an isolated pair of neutral C and Sb atoms (lowest electronic state found, positive if the Sb end is positive) was studied in scalar-relativistic r2SCAN, where its dipole moment (0.2 Å apart) equals -0.82 D, its dipole moment (0.25 Å apart) equals -0.94 D, its dipole moment (0.3 Å apart) equals -1.27 D, its dipole moment (0.35 Å apart) equals -1.93 D, its dipole moment (0.4 Å apart) equals -3.03 D and its dipole moment (0.45 Å apart) equals 3.37 D.
Within HSE06 on r2SCAN geometries, an O atom (bonded to 1 In, 1 Ga and 1 Zn; 3.85 Å from the defect) at an O vacancy holding two H (charge +2; as one H on metal and a hydroxyl; the missing O was bonded to 1 In and 2 Ga; nearest metals Ga at 1.7 Å, In at 2.2 Å, Ga at 2.5 Å, Zn at 3.0 Å and Ga at 3.5 Å) in a-InGaZnO4 at a low density of 5.53 g/cm³ (remark: such values missed their lab check; a learned potential made the glass) is found to have a quadrupole coupling C_Q of ¹⁷O of 5.86 MHz.
Within r²SCAN, Ga-doped Si3Ge (P-4m2, 6.25% of Ge sites substituted, 7.5×10²⁰ cm⁻³) (ordered alloy, periodic array of neutral dopants, at the undoped r2SCAN lattice, no spin-orbit coupling) (remark: not checked against measurements) is found to have a dopant scattering potential for holes (rms matrix element times cell volume, between states 0.57 Å⁻¹ apart and 0.32 eV from the band edge) of 72 eV Å³.
Ti on Si's site next to a vacancy of N in β-Si3N4 (P63/m) (charge -3, spin 1, on the N site with 3 Si at a mean 1.74 Å, about Cs symmetry, nucleus: Ti with 3 N at 2.02 to 2.11 Å and 2 Si at 2.48 Å, part of the defect and with the most spin) was studied in r2SCAN on HSE06 geometries (remark: the ground state is unsure), where its net spin on the atom (in its Voronoi cell) equals 1.233 electrons.
A C atom (in C2F3O2; bonded to 2 O and C) of reacted CF3COOH (split into C2F3O2 (on Hf) and H (on O)) on amorphous HfO2 bearing 6.7 OH groups per square nanometer (coverage 0.84 per nm²) was studied in r2SCAN ΔSCF on r2SCAN+rVV10 geometries (remark: not checked against measurements; one small patch, and a learned potential made the glass; other products may be lower; less sure, as electrons probably drifted into a level that the hole pulls down), where its core-level C 1s binding-energy shift (relative to C bonded to 2 O and C in gaseous CF3COOH) equals -2.81 eV and its final-state (screening) part of the C 1s shift (relative to C bonded to 2 O and C in gaseous CF3COOH) equals -1.82 eV.
the reaction Al(CH3)3Cl* → Al(CH3)3* + Cl* on Ru(0001) was studied in RPBE//rev-vdW-DF2 (remark: this method puts whole depositions too far uphill; a bond is so stretched that an adsorbate may be little more than its pieces), where its reaction energy (each species adsorbed separately) equals 0.32 eV.
adsorbed HBr on amorphous Al2O3 at an OH coverage of 7.2 groups per nm² (coverage 0.90 per nm², intact) was studied in RPA+rSE@PBEsol//r2SCAN+rVV10 (remark: not checked against measurements; one small patch, and a learned potential made the glass; the surface is metastable, as it has a lower form; at best metastable, as a reacted form is lower in r2SCAN+rVV10), where its adsorption energy (negative if bound) equals -0.43 eV.
Within r2SCAN+rVV10, a surface Rh atom (bonded to 9 Rh, and to C of the adsorbate; 0.1 Å above the adsorbate-free surface's top heavy atom; one of 4 alike) beside intact adsorbed hexafluorobutadiene on adsorbate-free Rh (111) facet (coverage 1.01 per nm²) is found to have a shortest bond length Rh-Rh of 2.67 Å, a longest bond length Rh-Rh of 2.75 Å and a bond length Rh-C (to the adsorbate) of 2.02 Å.
The reaction O-H* + SiMe2(NMe2)2 → O-SiMe2(NMe2)* + HNMe2 (SiMe2(NMe2)2 = bis(dimethylamino)dimethylsilane) on methyl-functionalized amorphous SiO2 (model of SiOCH) with 2.8 Si-CH3/nm² and 1.4 OH/nm² (1.45 nm² cell, gas at 10 Pa) was studied in transition-state theory on rev-vdW-DF2//r2SCAN+rVV10 (remark: this method missed its lab check on sticking probabilities; one patch of a glass that a learned potential made; the slab may have a lower form), where its Arrhenius activation energy of the reaction from the adsorbed state (250 °C) equals 0.64 eV, its log10 of the rate constant of the reaction from the adsorbed state in s⁻¹ (250 °C) equals 4.9, its log10 of the reverse rate constant in s⁻¹ (250 °C) equals 0.1 and its log10 of the reaction probability per collision (250 °C) equals -5.9.
Within transition-state theory on r2SCAN+rVV10, the reaction Si-O + HF → Si-F + H-O of one molecule with one Si-O bond in amorphous SiO2 (OH/Si = 1/6, modeled as Si36O75H6) (at one 1.64 Å bond picked for a low transition state, with the attacked Si bonded to 4 O, and the leaving O to 2 Si at an angle of 120° to the bond) (remark: not checked against measurements; the glass is a bond-switching model; counted from a lower form of the glass; no tunnelling or back reaction) is found to have a log10 of the rate per bond in s⁻¹ (in equilibrium with the gas at 1 bar, 400 °C) of 1.6 and a log10 of the rate per bond in s⁻¹ (in equilibrium with the gas at 1 bar, 900 °C) of 3.3.
Within r²SCAN, TiSi2 (Fddd, orthorhombic) (with a the shortest axis and c the longest) (remark: not checked against measurements) is found to have a bulk ballistic conductance per area at 300 K (along [001]) of 0.535 ×10¹⁵ S/m².
The reaction Cl* + PH3 → PH2* + HCl on dimerized Si(100)-(2×1) surface saturated with one Cl atom per dimer atom (1.18 nm² cell, gas at 10 Pa) was studied in transition-state theory on HSE06-D3(BJ)//r2SCAN+rVV10 (remark: r2SCAN+rVV10 missed its lab check on sticking probabilities), where its log10 of the net rate per site in s⁻¹, ignoring competing reactions (150 °C) equals -7.3, its log10 of the net rate per site in s⁻¹, ignoring competing reactions (250 °C) equals -5.7, its log10 of the net rate per site in s⁻¹, ignoring competing reactions (350 °C) equals -4.6 and its log10 of the net rate per site in s⁻¹, ignoring competing reactions (450 °C) equals -3.8.
Within DD-PBE0, O-vacancy defect in an a-In-Ga-O film composition of In:Ga = 1:1 (atomic) (180-atom sample no. 3) (remark: a learned potential made the glass; not checked against measurements; the highest saddle's energy is only estimated; corrected for the glass's own relaxation) is found to have a long-range migration barrier from the deepest site (charge +2) of 1.73 eV.
Within harmonic transition-state theory on rev-vdW-DF2, breakdown of Si(CH3)3(OH) already adsorbed on molybdenum (110) into Si(CH3)3* and OH* (remark: this method missed its lab check on barriers) is found to have a log10 of the forward rate constant in s⁻¹ (200 °C) of 5.9, a log10 of the forward rate constant in s⁻¹ (300 °C) of 6.7, a log10 of the forward rate constant in s⁻¹ (400 °C) of 7.3, a log10 of the backward rate constant in s⁻¹ (300 °C, per site at unit coverages) of 1.5 and a log10 of the reaction probability per collision from the gas (300 °C) of -1.5.
Within r²SCAN, an In atom (bonded to 5 O; 3.77 Å from the defect) at an O vacancy holding two H (charge +2; as one H on metal and a hydroxyl; the missing O was bonded to 2 In, 1 Ga and 1 Zn; nearest metals In at 1.6 Å, Ga at 2.4 Å, In at 2.5 Å, Zn at 2.8 Å and In at 3.7 Å) in amorphous indium gallium zinc oxide with an atomic ratio of In:Ga:Zn = 4:1:1 (remark: not checked against measurements; a learned potential made the glass; without the cell's charged background, about 0.2 eV higher per unit of positive charge; with the core hole its sign may differ) is found to have an initial-state In 1s binding-energy shift (relative to its element's mean in the defect-free film) of 0.09 eV and an initial-state In 1s binding-energy shift (relative to the same atom without the defect) of -0.19 eV.
Within harmonic transition-state theory on r2SCAN+rVV10//rev-vdW-DF2, the decomposition of *I2 to 2 *I over PtSi(011) with Si termination (axis convention b < a < c) (remark: the same calculation in rev-vdW-DF2 missed its lab check on barriers; no saddle, as the path falls straight to the products; a reactant or product has no intact minimum) is found to have a log10 of the backward rate constant in s⁻¹ (300 °C, per site at unit coverages) of 4.5.